Calculated properties

[LC-ωPBE-D3(BJ)/SMD//B3LYP-D4] H₂O + SiH₂(OH)(SbH₂) reaction yielding SiH₂(OH)₂ + SbH₃ in water, undissociated species, c = 1 mol/L, pure H2O as implicit solvent only (remark: checked against only a few measurements): reaction free energy at 25 °C = -77.3 kJ/mol